Computed values

Within RPBE, an individual N atom on the (111) surface of Cu (remark: not checked against measurements) is found to have an E_ads (vs. isolated atom, negative = bound) of -3.303 eV. Within DFT (PBEsol), a single adsorbed Ru atom on Ru(0001) surface-alloyed with Si to 25% of the top layer (remark: the same calculation in r2SCAN+rVV10 missed its lab check on metal adatoms; the added element's arrangement is assumed) is found to have an E_ads (vs. isolated atom, negative = bound) of -6.453 eV.